amorphous InGaZnO4, Ga atom (bonded to 4 O and 1 H; to 4 O without the defect; 2.07 Å from the defect) at interstitial H (charge -1; as H on metal; nearest metals Ga at 1.6 Å, Ga at 2.1 Å, Zn at 3.3 Å, In at 3.3 Å and Ga at 3.3 Å); LAK on r²SCAN geometries (remark: such values missed their lab check; a learned potential made the glass; usually not the lowest form at this charge); ⁷¹Ga quadrupole coupling constant (C_Q) 19.8 MHz
amorphous Ga2O3, Ga atom (bonded to 5 O; 2.53 Å from the defect) at an O vacancy holding one H (charge +1; as H on metal; the missing O was bonded to 3 Ga; nearest metals Ga at 1.7 Å, Ga at 2.5 Å, Ga at 2.6 Å, Ga at 3.6 Å and Ga at 3.6 Å); DFT-r2SCAN (remark: such values missed their lab check; a learned potential made the glass; includes a lasting rearrangement of the glass); ⁷¹Ga quadrupole coupling constant (C_Q) 24.7 MHz; asymmetry parameter η of the electric field gradient tensor 0.14